Calculated properties

Formula & Theory & Remark & Result \\
\hline
amorphous zinc tin magnesium oxide (Sn/(Zn+Sn+Mg) = 0.35, Mg/(Zn+Sn+Mg) = 0.19) & r²SCAN+rVV10 & a learned potential made the glass & density 5.635 g cm⁻³; Young's modulus E 105.491 GPa; mean coordination of the cations 4.914; average bond length d$_{avg}$ 2.027 Å; energy of formation -1.866 eV per atom \\
amorphous zinc gallium silicon oxide (Ga/(Zn+Ga+Si) = 0.3, Si/(Zn+Ga+Si) = 0.19) & r²SCAN+rVV10 & a learned potential made the glass & density 4.702 g cm⁻³; Young's modulus E 88.207 GPa; mean coordination of the cations 4.237; average bond length d$_{avg}$ 1.890 Å; energy of formation -2.033 eV per atom \\
amorphous Ta51Hf49 oxide & r²SCAN+rVV10 & a learned potential made the glass & density 8.54 g cm⁻³ \\
amorphous hafnium silicon lanthanum oxide (Si/(Hf+Si+La) = 0.21, La/(Hf+Si+La) = 0.11) & r²SCAN+rVV10 & a learned potential made the glass & density 7.519 g cm⁻³; Young's modulus E 115.979 GPa; mean coordination of the cations 5.921; average bond length d$_{avg}$ 2.093 Å; energy of formation -3.565 eV per atom \\
amorphous Se-Ge-Te-S (30 at.% Ge, 13 at.% Te and 5 at.% S, balance Se) & r²SCAN+rVV10 & a learned potential made the glass & density 4.278 g cm⁻³; Young's modulus E 16.190 GPa; mean coordination 2.607; average bond length d$_{avg}$ 2.413 Å; energy of formation -0.162 eV per atom \\
amorphous hafnium lanthanum oxide (La/(Hf+La) = 0.41) & r²SCAN+rVV10 & a learned potential made the glass & density 8.03 g cm⁻³ \\
amorphous Te-Ge-In (22 at.% Ge and 9 at.% In, balance Te) & r²SCAN+rVV10 & a learned potential made the glass & density 5.587 g cm⁻³; Young's modulus E 22.805 GPa; mean coordination 2.813; average bond length d$_{avg}$ 2.754 Å; energy of formation -0.022 eV per atom \\
amorphous titanium tantalum yttrium zirconium oxide (Ta/(Ti+Ta+Y+Zr) = 0.26, Y/(Ti+Ta+Y+Zr) = 0.2, Zr/(Ti+Ta+Y+Zr) = 0.18) & r²SCAN+rVV10 & a learned potential made the glass & density 5.84 g cm⁻³ \\
amorphous BSiON (19.5 at.% B, 19.5 at.% Si, 47 at.% O and 14 at.% N) & r²SCAN+rVV10 & a learned potential made the glass & density 2.206 g cm⁻³; Young's modulus E 69.029 GPa; mean coordination of the cations 3.472; average bond length d$_{avg}$ 1.545 Å; energy of formation -2.282 eV per atom \\
amorphous As30Sb15Ga5Se50 & r²SCAN+rVV10 & a learned potential made the glass & density 4.82 g cm⁻³ \\
amorphous As-Ge-Te-Se (28 at.% Ge, 24 at.% Te and 7 at.% Se, balance As) & r²SCAN+rVV10 & a learned potential made the glass & density 5.137 g cm⁻³; Young's modulus E 30.050 GPa; mean coordination 2.977; average bond length d$_{avg}$ 2.544 Å; energy of formation 0.067 eV per atom \\
amorphous tantalum yttrium aluminum oxide (Y/(Ta+Y+Al) = 0.22, Al/(Ta+Y+Al) = 0.19) & r²SCAN+rVV10 & a learned potential made the glass & density 6.72 g cm⁻³ \\